When SrPaF7 in P21/m is calculated with r²SCAN, the net magnetic moment μ is 0.00 μB per atom. We ran r²SCAN+rVV10 on Rb3BiZrO6 in C2 and found that its net magnetic moment μ is 0.00 μB per atom. When Sc2Zr3Pt3 in Cmcm is calculated with r²SCAN, the net magnetic moment μ is 0.00 μB per atom. We ran r²SCAN+rVV10 on La2Sb in I4/mmm (remark: the magnetic order is undecided) and found that its net magnetic moment μ is 0.27 μB per atom. When KPrTe2 in R-3m is calculated with r²SCAN+rVV10 (remark: 4f moments left out), the net magnetic moment μ is 0.00 μB per atom. When WOS2 in C2221 is calculated with r²SCAN+D4, the net magnetic moment μ is 0.00 μB per atom. We ran PBE on Ba2La2Ac2Rh11 in P-3m1 and found that its net magnetic moment μ is 0.00 μB per atom. We ran r²SCAN on TiPt3 in C2/m and found that its net magnetic moment μ is 0.00 μB per atom. When CsNiGe in Pnma is calculated with r²SCAN, the net magnetic moment μ is 0.00 μB per atom. When scheelite-type RbTcO4 is calculated with r²SCAN, the net magnetic moment μ is 0.00 μB per atom. We ran r²SCAN+rVV10 on CuGeCl3 in R3 and found that its net magnetic moment μ is 0.00 μB per atom. When TiMo2 in I4/mmm is calculated with PBE, the net magnetic moment μ is 0.00 μB per atom.